First-principles data

the reaction CH3C(O)2CHC(CH2)O* + O* → CH3C(O)2CHC(CH)O* + OH* on Rh(100); rev-vdW-DF2; breaking C-H bond distance at the TS 1.50 Å; H-O bond length in the transition state (forming bond) 1.16 Å; magnitude of the TS imaginary frequency with the slab atoms held fixed 1197 cm⁻¹; Q_ads^TS (Bader, net) -1.90 e; zero-point vibrational energy correction to the forward reaction barrier -0.15 eV
the reaction Ru(C2H5)Cp(CO)2* → Ru(CH3CH)Cp(CO)2* + H* on Ru(0001) precovered with 7.5 CO per nm², 1.59 nm² cell; rev-vdW-DF2; breaking C-H bond distance at the TS 1.38 Å; magnitude of the TS imaginary frequency with the slab atoms held fixed 255 cm⁻¹; Q_ads^TS (Bader, net) -0.38 e; zero-point vibrational energy correction to the forward reaction barrier -0.13 eV
the reaction Ir(cod)(Cp)* + O* → Ir(cyclo[CCHCHCHCH])(cod)* + OH* on Ir(211) precovered with 7.7 O per nm², 1.82 nm² cell, cod: 1,5-cyclooctadiene; rev-vdW-DF2 (remark: the barrier may be too low, as DFT didn't follow the whole path); breaking C-H bond distance at the TS 1.47 Å; H-O bond length in the transition state (forming bond) 1.23 Å; magnitude of the TS imaginary frequency with the slab atoms held fixed 1440 cm⁻¹; Q_ads^TS (Bader, net) -0.04 e; zero-point vibrational energy correction to the forward reaction barrier -0.15 eV
bond scission CH₃OH(a) → CH₂OH(a) + H(a) on Mo(321) with an ethylbenzene adlayer of 1.2 molecules/nm², 1.67 nm² cell, PhEt: ethylbenzene; rev-vdW-DF2; breaking C-H bond distance at the TS 1.37 Å; magnitude of the TS imaginary frequency with the slab atoms held fixed 843 cm⁻¹; Q_ads^TS (Bader, net) -0.33 e; zero-point vibrational energy correction to the forward reaction barrier -0.15 eV
C₂H₄* dissociating to CH₂CH* + H* on Al/Cu-terminated θ-CuAl₂(101); rev-vdW-DF2; breaking C-H bond distance at the TS 1.80 Å; magnitude of the TS imaginary frequency with the slab atoms held fixed 965 cm⁻¹; Q_ads^TS (Bader, net) -1.58 e; zero-point vibrational energy correction to the forward reaction barrier -0.16 eV